{"compound": "BaSrTi2O6 (BST50)", "space_group": "I4mm, no. 107", "system": "N_O center (6-fold site), 1 in 24", "method": "DFT (PBEsol)", "unit-cell edge length a [angstrom]": 5.563, "cell parameter along the c axis [angstrom]": 7.955, "⟨dNN⟩ at the dopant site [angstrom]": 1.940, "lattice volume change on a per-atom basis [%]": 0.220}
{"compound": "Al5GaN6", "space_group": "P31m, no. 157", "system": "C_N center (site 3 of 3), 16.7% C", "method": "DFT (PBEsol)", "unit-cell edge length a [angstrom]": 5.445, "cell parameter along the c axis [angstrom]": 5.109, "avg. dopant–NN distance (4 neighbors) [angstrom]": 1.975, "lattice volume change on a per-atom basis [%]": 3.011}
{"compound": "NaLiSc2Te4", "space_group": "P4/mmm, no. 123", "system": "Br_Te center (next to 2 Na and 4 Sc), 25% Br", "method": "DFT (PBE)", "unit-cell edge length a [angstrom]": 5.997, "cell parameter along the c axis [angstrom]": 5.764, "avg. dopant–NN distance (6 neighbors) [angstrom]": 2.960, "lattice volume change on a per-atom basis [%]": -2.696}
{"compound": "SnSi2", "space_group": "C2/m, no. 12", "system": "As_Sn center (next to 1 Si and 3 Sn), 12.5% As", "method": "DFT (r2SCAN)", "unit-cell edge length a [angstrom]": 17.53, "lattice parameter b [angstrom]": 4.063, "cell parameter along the c axis [angstrom]": 8.260, "avg. dopant–NN distance (4 neighbors) [angstrom]": 2.612, "lattice volume change on a per-atom basis [%]": -1.288}